We ran LDA+U on InAg2Sm (I4/mmm) and found that its magnetic moment per atom is 0.00 Bohr magnetons per atom.